DFT results

At the DD-r2SCANH with spin-orbit coupling level, rhombohedral Cu3Rb3As2 [R-3m, rhombohedral] shows an offset of the lowest direct gap above the band gap computed with DD-r²SCANH of 0.00 eV.